| formula | case | method | remark | new silicon–hydrogen bond length in the product [angstrom] |
|---|---|---|---|---|
| H-terminated Si(111) with one H per top-layer Si atom | etch step (*Si)GeH2F → *SiH + GeHF(g) (GeHF leaving), 1.15 nm² cell | r²SCAN+rVV10 | other bonds change too | 1.50 |